First-principles data

| crystal | space group | case | functional | remark | result |
|---|---|---|---|---|---|
| ZrB2 | P6/mmm | Cl trapped at a vacancy of Zr, Cl next to 4 B and 2 Zr, including the vacancy's formation, Cl taken from Cl2 gas, removed Zr referred to the pure element | RPBE on rescaled r2SCAN geometries | not checked against measurements | solution energy without ZPE correction 9.03 eV; energy of solution corrected for zero-point vibrations using r2SCAN frequencies 9.07 eV |
| TaC | Fm-3m | randomly placed Cu atoms on Ta sites, 12.0 per 100 lattice sites, or 24% of the Ta sites | DFT-PBEsol | not fully relaxed | mass density 12.6 g/cm^3; relative volume difference from the pristine crystal with the same number of sites (uncertain by 0.5 percentage points or more) -1.1 % |